| Compound | System | Method | Remark | Result |
|---|---|---|---|---|
| the aqueous cleavage of the Si-O bond of Si(OSiH3)(OH)2-OSiH3 (a cluster model of SiO2) by water (helped by H3PO4) | 3 further explicit waters, etchant at 1 mol/L, associative path | ωB97M-V/C-PCM//B3LYP-D4 | this method missed its lab check | Gibbs energy of the reactant complex relative to the separated reactants (25 °C) 26.0 kJ/mol; Gibbs energy of the first transition state relative to the separated reactants (Si-O forms and H transfer, 25 °C) 73.9 kJ/mol; Gibbs energy of the first intermediate relative to the separated reactants (adduct, 25 °C) 58.3 kJ/mol; Gibbs energy of the second intermediate relative to the separated reactants (adduct, 25 °C) 88.5 kJ/mol; Gibbs energy of the product complex relative to the separated reactants (25 °C) 33.9 kJ/mol |
| aqueous cleavage of the In-O bond of In(OH)2(H2O)-OIn(OH)2(H2O) (a cluster model of In2O3) by oxalic acid | 3 added explicit waters, c(etchant) = 1 mol/L, via initial addition of the new group to the metal | ωB97M-V/C-PCM//B3LYP-D4 | this method missed its lab check; includes the metal's uptake of water; the metal may hold too few waters; forms with a further bridge, which can be much lower, were left out | Gibbs energy of the reactant complex relative to the separated reactants (25 °C) -64.7 kJ/mol; Gibbs energy of the first transition state relative to the separated reactants (In-O forms, 25 °C) -21.3 kJ/mol; Gibbs energy of the first intermediate relative to the separated reactants (with the bond whole and a new group other than water on the metal, 25 °C) -116.1 kJ/mol; Gibbs energy of the second transition state relative to the separated reactants (In-O forms, 25 °C) -91.7 kJ/mol; Gibbs energy of the second intermediate relative to the separated reactants (with the bond whole and a new group other than water on the metal, 25 °C) -148.9 kJ/mol; Gibbs energy of the product complex relative to the separated reactants (25 °C) -100.8 kJ/mol |
| the aqueous cleavage of the Ge-Sn bond of GeF3-SnH3 (a cluster model of GeSn) by water | 3 further explicit waters, in pure water, associative path | r2SCAN-D4/SMD//B3LYP-D4 | this method missed its lab check | Gibbs energy of the reactant complex relative to the separated reactants (25 °C) 22.9 kJ/mol; Gibbs energy of the first intermediate relative to the separated reactants (adduct, 25 °C) 32.3 kJ/mol; Gibbs energy of the second transition state relative to the separated reactants (Ge-Sn breaks and 2 H transfers, 25 °C) 139.8 kJ/mol; Gibbs energy of the second intermediate relative to the separated reactants (with the bond broken and a new group on the center, 25 °C) 132.3 kJ/mol; Gibbs energy of the third transition state relative to the separated reactants (H transfer, 25 °C) 139.5 kJ/mol; Gibbs energy of the product complex relative to the separated reactants (25 °C) 27.0 kJ/mol |
| aqueous cleavage of the Si-O bond of SiF2-O in the ring SiF2O(SiH2O)4 (a cluster model of SiO2) by F⁻ | 3 additional explicit water molecules, 1 M etchant, associative mechanism | PBE0-D3(BJ)/SMD//B3LYP-D4 | this method missed its lab check | Gibbs energy of the reactant complex relative to the separated reactants (25 °C) 33.3 kJ/mol; Gibbs energy of the first intermediate relative to the separated reactants (adduct, 25 °C) -7.6 kJ/mol; Gibbs energy of the second transition state relative to the separated reactants (Si-O forms, 25 °C) 15.7 kJ/mol; Gibbs energy of the second intermediate relative to the separated reactants (adduct, 25 °C) 6.3 kJ/mol; Gibbs energy of the third transition state relative to the separated reactants (3 H transfers, 25 °C) 37.9 kJ/mol; Gibbs energy of the third intermediate relative to the separated reactants (adduct, 25 °C) 33.8 kJ/mol |
| Si–Si bond scission in SiH₂(SiH₃)-SiH₃ (Si cluster model) by aqueous HF in the presence of HCl | 3 additional explicit water molecules, 1 M preassociated etchant, direct pathway without adduct formation | ωB97M-V/C-PCM//B3LYP-D4 | this method missed its lab check; a structure keeps a stray imaginary mode | Gibbs energy of the reactant complex relative to the separated reactants (25 °C) 36.7 kJ/mol |
| H₃PO₄-mediated Si–N bond scission in the SiCN model cluster Si(OH)₃-NHCH₃ in water | 3 additional explicit water molecules, 1 M etchant, associative mechanism | r2SCAN-D4/SMD//B3LYP-D4 | this method missed its lab check | Gibbs energy of the reactant complex relative to the separated reactants (25 °C) -31.5 kJ/mol; Gibbs energy of the first transition state relative to the separated reactants (Si-O forms, 25 °C) -16.1 kJ/mol; Gibbs energy of the intermediate relative to the separated reactants (adduct, 25 °C) -45.2 kJ/mol; Gibbs energy of the second transition state relative to the separated reactants (Si-N breaks and H transfer, 25 °C) -17.2 kJ/mol; Gibbs energy of the product complex relative to the separated reactants (25 °C) -90.6 kJ/mol |
| Si–H bond scission by HF₂⁻(aq) in the SiGe model cluster Si(GeH₃)₂F–H | 3 additional explicit water molecules, 1 M etchant, associative mechanism | r2SCAN-D4/SMD//B3LYP-D4 | this method missed its lab check | Gibbs energy of the reactant complex relative to the separated reactants (25 °C) 22.7 kJ/mol; Gibbs energy of the first intermediate relative to the separated reactants (adduct, 25 °C) 14.0 kJ/mol; Gibbs energy of the second transition state relative to the separated reactants (Si-F forms and H transfer, 25 °C) 43.1 kJ/mol; Gibbs energy of the second intermediate relative to the separated reactants (adduct, 25 °C) 35.6 kJ/mol; Gibbs energy of the third transition state relative to the separated reactants (Si-H breaks and H transfer, 25 °C) 34.3 kJ/mol; Gibbs energy of the product complex relative to the separated reactants (25 °C) -87.2 kJ/mol |
| H₃PO₄-mediated In–O bond scission in the In₂O₃ model cluster In(OH)₂(H₂O)-OIn(OH)₂(H₂O) in water | 3 added explicit waters, c(etchant) = 1 mol/L, via initial addition of the new group to the metal | LC-ωPBE-D3(BJ)/SMD//B3LYP-D4 | this method missed its lab check; includes the metal's uptake of water; the metal may hold too few waters; forms with a further bridge, which can be much lower, were left out | Gibbs energy of the reactant complex relative to the separated reactants (25 °C) -78.4 kJ/mol; Gibbs energy of the first transition state relative to the separated reactants (In-O forms, 25 °C) -55.9 kJ/mol; Gibbs energy of the first intermediate relative to the separated reactants (with the bond whole and a new group other than water on the metal, 25 °C) -71.0 kJ/mol; Gibbs energy of the second intermediate relative to the separated reactants (with the bond whole and a new group other than water on the metal, 25 °C) -93.7 kJ/mol; Gibbs energy of the third transition state relative to the separated reactants (In-O forms, 25 °C) -78.0 kJ/mol; Gibbs energy of the third intermediate relative to the separated reactants (with the bond whole and a new group other than water on the metal, 25 °C) -99.6 kJ/mol |
| Si-N cleavage reaction in silicon nitride wet etching by aqueous H₂PO₄⁻ (model cluster Si(OH)₃-N(SiH₃)₂) | 3 additional explicit water molecules, 1 M etchant, associative mechanism | ωB97M-V/SMD//B3LYP-D4 | this method missed its lab check | Gibbs energy of the reactant complex relative to the separated reactants (25 °C) 7.1 kJ/mol; Gibbs energy of the first transition state relative to the separated reactants (Si-O forms, 25 °C) 36.6 kJ/mol; Gibbs energy of the first intermediate relative to the separated reactants (adduct, 25 °C) 34.0 kJ/mol; Gibbs energy of the second transition state relative to the separated reactants (H transfer, 25 °C) 67.2 kJ/mol; Gibbs energy of the second intermediate relative to the separated reactants (adduct, 25 °C) 24.0 kJ/mol; Gibbs energy of the third transition state relative to the separated reactants (Si-N breaks, 25 °C) 24.7 kJ/mol |
| aqueous-phase Si–N bond breaking by HF in silicon nitride modeled by the Si(NH₂)₂F-NHSiH₃ cluster | no further explicit waters, etchant at 1 mol/L, associative path | ωB97M-V/SMD//B3LYP-D4 | this method missed its lab check | Gibbs energy of the reactant complex relative to the separated reactants (25 °C) -7.2 kJ/mol; Gibbs energy of the first transition state relative to the separated reactants (Si-F forms and H transfer, 25 °C) 49.1 kJ/mol; Gibbs energy of the intermediate relative to the separated reactants (adduct, 25 °C) -41.4 kJ/mol; Gibbs energy of the second transition state relative to the separated reactants (Si-N breaks, 25 °C) -40.8 kJ/mol; Gibbs energy of the product complex relative to the separated reactants (25 °C) -49.1 kJ/mol |
| aqueous-phase silicon–nitrogen bond hydrolysis assisted by H₃PO₄ in silicon nitride modeled as the Si(NH₂)F₂-N(SiH₃)₂ cluster | 3 additional explicit water molecules, 1 M etchant, associative mechanism | r2SCAN-D4/SMD//B3LYP-D4 | this method missed its lab check | Gibbs energy of the reactant complex relative to the separated reactants (25 °C) 34.7 kJ/mol; Gibbs energy of the first intermediate relative to the separated reactants (adduct, 25 °C) -0.8 kJ/mol; Gibbs energy of the second intermediate relative to the separated reactants (adduct, 25 °C) -20.7 kJ/mol; Gibbs energy of the third transition state relative to the separated reactants (Si-O forms, 25 °C) 3.2 kJ/mol; Gibbs energy of the third intermediate relative to the separated reactants (adduct, 25 °C) -27.3 kJ/mol; Gibbs energy of the fourth transition state relative to the separated reactants (Si-O breaks and H transfer, 25 °C) -5.8 kJ/mol |
| the aqueous cleavage of the Si-O bond of Si(OH)2-O in the ring Si(OH)2O(SiH2O) (a cluster model of strained SiO2) by OH⁻ | 3 further explicit waters, etchant at 1 mol/L, associative path | LC-ωPBE-D3(BJ)/SMD//B3LYP-D4 | this method missed its lab check | Gibbs energy of the reactant complex relative to the separated reactants (25 °C) -24.7 kJ/mol; Gibbs energy of the first intermediate relative to the separated reactants (adduct, 25 °C) 10.2 kJ/mol; Gibbs energy of the second transition state relative to the separated reactants (H transfer, 25 °C) 15.6 kJ/mol; Gibbs energy of the second intermediate relative to the separated reactants (adduct, 25 °C) 13.9 kJ/mol; Gibbs energy of the third intermediate relative to the separated reactants (adduct, 25 °C) -49.0 kJ/mol; Gibbs energy of the fourth transition state relative to the separated reactants (Si-O breaks, 25 °C) -44.4 kJ/mol |
| aqueous cleavage of the Si-O bond of Si(OSi(OH)3)F2-OSi(OH)3 (a cluster model of SiO2) by HF | 3 additional explicit water molecules, 1 M etchant, associative mechanism | LC-ωPBE-D3(BJ)/SMD//B3LYP-D4 | this method missed its lab check | Gibbs energy of the reactant complex relative to the separated reactants (25 °C) 12.2 kJ/mol; Gibbs energy of the first transition state relative to the separated reactants (Si-F forms and H transfer, 25 °C) 40.2 kJ/mol; Gibbs energy of the first intermediate relative to the separated reactants (adduct, 25 °C) 11.7 kJ/mol; Gibbs energy of the second intermediate relative to the separated reactants (adduct, 25 °C) 27.0 kJ/mol; Gibbs energy of the third transition state relative to the separated reactants (Si-O breaks, 25 °C) 35.7 kJ/mol; Gibbs energy of the product complex relative to the separated reactants (25 °C) 24.8 kJ/mol |
| aqueous oxidation of the Si-Si bond of SiH3-SiH3 (a cluster model of silicon) by peracetic acid | one-step oxidation, [etchant] = 1 M, 3 extra explicit H2O | ωB97M-V/SMD//B3LYP-D4 | this method missed its lab check | Gibbs energy of the reactant complex relative to the separated reactants (25 °C) 23.6 kJ/mol; Gibbs energy of the transition state relative to the separated reactants (2 Si-O bonds form, Si-Si breaks, O-O breaks and H transfer, 25 °C) 117.0 kJ/mol; Gibbs energy of the product complex relative to the separated reactants (25 °C) -482.7 kJ/mol |
| the aqueous cleavage of the Ge-Ge bond of GeH2(GeH3)-GeH3 (a cluster model of germanium) by HF2⁻ | 3 further explicit waters, etchant at 1 mol/L, direct path with no adduct | LC-ωPBE-D3(BJ)/SMD//B3LYP-D4 | this method missed its lab check | Gibbs energy of the reactant complex relative to the separated reactants (25 °C) 28.2 kJ/mol; Gibbs energy of the transition state relative to the separated reactants (Ge-F forms, Ge-Ge breaks and H transfer, 25 °C) 162.8 kJ/mol; Gibbs energy of the product complex relative to the separated reactants (25 °C) 43.5 kJ/mol |
| Si–Si bond cleavage in the SiGe cluster model SiH(GeH₃)₂-SiH₃ by OH⁻ in aqueous solution | 3 additional explicit water molecules, 1 M etchant, associative mechanism | ωB97M-V/SMD//B3LYP-D4 | this method missed its lab check | Gibbs energy of the reactant complex relative to the separated reactants (25 °C) 30.9 kJ/mol; Gibbs energy of the first transition state relative to the separated reactants (Si-O forms, 25 °C) 52.5 kJ/mol; Gibbs energy of the first intermediate relative to the separated reactants (adduct, 25 °C) 25.9 kJ/mol; Gibbs energy of the second transition state relative to the separated reactants (Si-Si breaks, 25 °C) 62.5 kJ/mol; Gibbs energy of the second intermediate relative to the separated reactants (with the bond broken and a new group on the center, 25 °C) 42.5 kJ/mol; Gibbs energy of the product complex relative to the separated reactants (25 °C) -57.6 kJ/mol |